Calculated properties

Q: What does vdW-DF-cx give for BaPPd (space group P6_3/mmc)?
A: The cell volume per atom is 24.0 A^3/atom.